Ni9SiSb2 [R-3m]; r2SCAN, from the optical spectrum; intraband plasma frequency 2.82 eV
orthorhombic Y3HfN4 [Cmmm, no. 65]; the bands' velocities (r2SCAN, with PBEsol's spin-orbit correction); plasma frequency (r2SCAN, with any SOC correction) 4.90 eV